Simulation summary

[r2SCAN] amorphous InGaZnO4, Ga atom (bonded to 4 O; 3.93 Å from the defect) at an O vacancy holding one H (charge -1; as H on metal; the missing O was bonded to 1 In and 2 Zn; nearest metals Zn at 1.9 Å, In at 2.2 Å, Zn at 2.4 Å, Ga at 3.0 Å and Zn at 3.5 Å) (remark: not checked against measurements; a learned potential made the glass; metals trap two of the electrons, and in HSE06 such forms are almost never as stable as charge +1; without the cell's charged background, about 0.2 eV higher per unit of positive charge; with the core hole its sign may differ): ΔEB(Ga 1s, initial state) with respect to the pristine-film Ga average = 0.25 eV, Ga 1s binding energy shift without final-state effects, relative to the same atom in the absence of the defect = -0.14 eV